Simulation summary

Compound	Case	Theory	Remark	log10 k_HPL at 100 °C (k in cm³/molecule/s)	log10 k_HPL at 200 °C (k in cm³/molecule/s)	log10 k_HPL at 300 °C (k in cm³/molecule/s)	log10 k_HPL at 400 °C (k in cm³/molecule/s)
the gas-phase protolysis TiBr3Cl + HCl → TiBr2Cl2 + HBr	-	transition-state theory with Eckart tunneling on PW6B95-D3(BJ)//ωB97X-D3(BJ)	the same calculation in ωB97M-V missed its lab check on rates	-20.4	-18.7	-17.6	-16.7
homogeneous gas-phase protolytic reaction between WO(CH3O)2F2 and CH3OH producing WO(CH3O)3F and HF	-	transition-state theory with Eckart tunneling on PBE0-D3(BJ)//ωB97X-D3(BJ)	the same calculation in ωB97M-V missed its lab check on rates; overstated, as the saddle lies below the reactants	-14.4	-14.5	-14.6	-14.6
gas-phase protolysis Pt(CH3)2(cod) + HBr → Pt(CH3)(cod)Br + CH4	cod: 1,5-cyclooctadiene	transition-state theory with Eckart tunneling on ωB97M-V//ωB97X-D3(BJ)	this method missed its lab check on rates	-18.1	-17.3	-16.7	-16.3
homogeneous gas-phase protolytic reaction between Rh(CH2CHCH2)3 and PH3 producing Rh(CH2CHCH2)2(PH2) and CH3CHCH2	-	transition-state theory with Eckart tunneling on r2SCAN-D4//ωB97X-D3(BJ)	the same calculation in ωB97M-V missed its lab check on rates	-16.2	-15.9	-15.5	-15.3
Ru(CH2CHCH2)2 + Si2H6 → Ru(CH2CHCH2)2(SiH3)2 (gas phase, oxidative addition)	-	transition-state theory with Eckart tunneling on r2SCAN-D4//ωB97X-D3(BJ)	the same calculation in ωB97M-V missed its lab check on rates; in ωB97M-V at 300 °C it's limited by collisions, so only an upper bound; overstated, as the saddle lies below the reactants; may be far slower at low pressure	-9.5	-9.4	-9.4	-9.4
gas-phase metathesis SiH(CH3)2(N(CH3)2) + SiH4 → SiH2(CH3)(N(CH3)2) + SiH3CH3	-	transition-state theory with Eckart tunneling on PW6B95-D3(BJ)//ωB97X-D3(BJ)	not checked against measurements	-49.2	-41.9	-37.1	-33.7
homogeneous gas-phase protolytic reaction between MoO(OH)2Cl2 and H2O producing MoO(OH)3Cl and HCl	-	transition-state theory with Eckart tunneling on PW6B95-D3(BJ)//ωB97X-D3(BJ)	the same calculation in ωB97M-V missed its lab check on rates	-15.8	-15.4	-15.0	-14.8
the gas-phase ligand exchange Ru(C2H5)Cp(CO)2 + GeH4 → RuHCp(CO)2 + GeH3CH2CH3	-	transition-state theory with Eckart tunneling on PW6B95-D3(BJ)//ωB97X-D3(BJ)	not checked against measurements; part of the path wasn't followed, so the barrier may be higher	-40.1	-34.4	-30.7	-28.0
the gas-phase protolysis Pt(CH3)(NH2)(cod) + NH3 → Pt(NH2)2(cod) + CH4	cod: 1,5-cyclooctadiene	transition-state theory with Eckart tunneling on r2SCAN-D4//ωB97X-D3(BJ)	the same calculation in ωB97M-V missed its lab check on rates	-37.1	-32.5	-29.3	-27.0
GeCl4 + Ga(CH3)3 → GeCl3CH3 + Ga(CH3)2Cl (gas-phase ligand exchange)	-	transition-state theory with Eckart tunneling on PBE0-D3(BJ)//ωB97X-D3(BJ)	not checked against measurements	-25.4	-23.2	-21.7	-20.6
HfI4 + SiCl4 → HfClI3 + SiCl3I (gas-phase ligand exchange)	-	transition-state theory with Eckart tunneling on PW6B95-D3(BJ)//ωB97X-D3(BJ)	not checked against measurements	-27.8	-25.0	-23.1	-21.8
gas-phase protolysis Ru(Me-amd)2(CO)2 + (CH3)3CNH2 → Ru((CH3)3CNH)(Me-amd)(CO)2 + HMe-amd	HMe-amd: N,N'-dimethylacetamidine, Me-amd: N,N'-dimethylacetamidinate	transition-state theory with Eckart tunneling on PW6B95-D3(BJ)//ωB97X-D3(BJ) (ωB97X-V for some structures)	the same calculation in ωB97M-V missed its lab check on rates; in ωB97M-V at 300 °C it's limited by the products' separation, so only an upper bound; overstated, as the saddle lies below the reactants; a second search found a slower path, over a saddle	-23.6	-20.3	-18.2	-16.7